{"formula": "Zr₂Pt₉Sn", "sg": "P4/mmm", "case": "nickel dopant on a platinum site (site 2 of 4), sublattice concentration 1/18", "xc": "DFT (r2SCAN)", "DOS within ~0.4 eV of EF [states/eV per atom]": 0.235}
{"formula": "LaSnSe", "sg": "I4/mmm", "case": "neutral Sn-on-Se antisite, 30-atom cell", "xc": "DFT (r2SCAN)", "DOS within ~0.4 eV of EF [states/eV per atom]": 0.319}
{"formula": "A15 Mo3Al", "sg": "Pm-3n", "case": "Ag substituting for Mo, 1 in 24", "xc": "v2-sregTM", "DOS within ~0.4 eV of EF [states/eV per atom]": 0.541}
{"formula": "ordered Ge₂.₅Si₂.₅C", "sg": "P1", "case": "neutral carbon-site vacancy (next to 1 Ge and 3 Si), calculated in a cell of 24 atoms", "xc": "hybrid DFT (HSE06)", "DOS within ~0.4 eV of EF [states/eV per atom]": 0.142}
{"formula": "Hf4ZrC5", "sg": "I4/mmm", "xc": "DFT-PBEsol", "DOS within ~0.4 eV of EF [states/eV per atom]": 0.137}
{"formula": "Ta₃W₃Mo₂", "sg": "Amm2", "case": "vanadium dopant on a tantalum site (next to 2 Mo, 2 Ta and 4 W), sublattice concentration 1/12", "xc": "r2SCAN+SOC", "DOS within ~0.4 eV of EF [states/eV per atom]": 0.582}
{"formula": "Ta₂Si", "sg": "I4/mcm", "case": "gallium dopant on a tantalum site, sublattice concentration 1/16", "xc": "HISS", "DOS within ~0.4 eV of EF [states/eV per atom]": 0.377}
{"formula": "ZrPdIn₅", "sg": "P4/mmm", "xc": "DFT (LDA)", "DOS within ~0.4 eV of EF [states/eV per atom]": 0.497}
{"formula": "Ta₂Mo", "sg": "P3̄m1", "case": "tungsten dopant on a tantalum site (next to 6 Mo and 2 Ta), sublattice concentration 1/24", "xc": "HSE12", "DOS within ~0.4 eV of EF [states/eV per atom]": 0.701}
{"formula": "L21 ScCu₂Al", "xc": "hybrid DFT (HSE06)", "DOS within ~0.4 eV of EF [states/eV per atom]": 0.278}
{"formula": "A15 Mo₃Si", "xc": "DFT (LDA)", "DOS within ~0.4 eV of EF [states/eV per atom]": 0.478}
{"formula": "Sr₄CaB₃PN₅", "sg": "Pm", "case": "well-separated dopants", "xc": "BEEF-vdW", "DOS within ~0.4 eV of EF [states/eV per atom]": 0.064}